Computed values

At the r2SCAN+rVV10 level, CsTlTe2 (space group C2/c) shows a heat of formation of -0.68 eV/atom. At the r2SCAN+U+rVV10 level, CuCrO$_{4}$ (cupric chromate) (space group P2$_{1}$/m) shows a heat of formation of -1.34 eV/atom. According to r2SCAN+rVV10, Hf$_{2}$Se$_{3}$Te (space group P$\bar{3}$m1) has a heat of formation of -1.39 eV/atom. According to HSE, CeGe7O16 (space group #5) has a heat of formation of -1.85 eV/atom. According to r²SCAN, Ir$_{2}$Rh (space group Immm) (spin-unpolarized) has a heat of formation of -0.03 eV/atom. According to r²SCAN, KNb$_{5}$O$_{8}$ (space group C2/m) has a heat of formation of -2.49 eV/atom. Measurements on AuI (P42/ncm) find a formation enthalpy of 0.2 kcal/mol, or 0.0043 eV/atom (298 K). According to HSE06+D3, AuI (aurous iodide) (space group Cmcm) has a heat of formation of 0.06 eV/atom. According to r²SCAN, MoNb$_{5}$Sb$_{2}$ (space group P$\bar{4}$m2) has a heat of formation of -0.32 eV/atom. At the r²SCAN level, CaMn$_{6}$Sn$_{6}$ (space group P6/mmm) shows a heat of formation of -0.16 eV/atom. According to r²SCAN, AgInS$_{4}$Se$_{2}$Sn$_{2}$ (space group I4$_{1}$/amd) has a heat of formation of -0.50 eV/atom. In experiments on GeO (phase not stated), the formation enthalpy is -261.9 kJ/mol, or -1.357 eV/atom (298.15 K, brown form). According to HSE, GeO (germanous oxide) (space group P2$_{1}$2$_{1}$2$_{1}$) has a heat of formation of -1.09 eV/atom. According to r²SCAN, O$_{3}$TaTl (space group R3m) has a heat of formation of -2.39 eV/atom. At the r²SCAN level, AlFeGa$_{2}$Mn$_{2}$ (space group Pmm2) shows a heat of formation of -0.23 eV/atom. According to r²SCAN, CsIO$_{6}$Sb$_{4}$ (space group P6/mmm) has a heat of formation of -1.44 eV/atom. According to r²SCAN, B$_{4}$C$_{7}$Re$_{2}$W$_{7}$ (space group Pmm2) has a heat of formation of -0.23 eV/atom. According to r²SCAN, Cs2Rb2NaSnWO3F9 (space group R3m) has a heat of formation of -2.86 eV/atom. According to r²SCAN, AlCu$_{8}$Fe$_{3}$Ni$_{4}$S$_{16}$ (space group P$\bar{4}$) has a heat of formation of -0.50 eV/atom. In experiments on SiO2 (phase not stated), the formation enthalpy is -910.9 kJ/mol (298.15 K, solid). According to r2SCAN+rVV10, SiO2 (space group I222) has a heat of formation of -3.01 eV/atom. In experiments on BaCl2 (Pnma), the formation enthalpy is -858.6 kJ/mol, or -2.966 eV/atom (α, 298.15 K, solution calorimetry). According to r²SCAN, orthorhombic BaCl2 (space group Pnma) has a heat of formation of -2.95 eV/atom. According to r2SCAN+U, K2Ni2C6O15 (space group R-3c) has a heat of formation of -1.55 eV/atom. According to r²SCAN, PRhZn (space group Pnma) has a heat of formation of -0.43 eV/atom. According to r2SCAN+rVV10, NaPSn (space group R$\bar{3}$m) has a heat of formation of -0.27 eV/atom. According to r²SCAN, Hf3Si (space group P42/n) has a heat of formation of -0.55 eV/atom. At the HSE06+D3 level, InAl3Sb4 (space group I-42m) shows a heat of formation of -0.16 eV/atom. According to r2SCAN+rVV10, AlZr3Si2Te3 (space group Pmmn) has a heat of formation of -0.84 eV/atom. At the r²SCAN level, BaZr4N5 (space group C2/m) shows a heat of formation of -1.62 eV/atom. At the r²SCAN level, La3GeTe2 (space group I4/mmm) shows a heat of formation of -1.61 eV/atom. At the r²SCAN level, CaNa$_{3}$O$_{24}$Si$_{8}$Ti$_{4}$ (space group P2) shows a heat of formation of -2.98 eV/atom. According to r²SCAN, Cu$_{2}$RbS$_{2}$Se$_{2}$V (space group Ama2) has a heat of formation of -0.92 eV/atom. At the r2SCAN+rVV10 level, CuLi$_{2}$Mg$_{2}$Rb$_{3}$S$_{5}$TeZn (space group Imm2) shows a heat of formation of -1.30 eV/atom. According to GGA-PBEsol, Lu4Hf6Ga2N5 (space group C2/m) has a heat of formation of -1.32 eV/atom. At the r²SCAN level, Cu$_{5}$F$_{2}$LiNa$_{4}$O$_{6}$ (space group P2$_{1}$/m) shows a heat of formation of -1.47 eV/atom.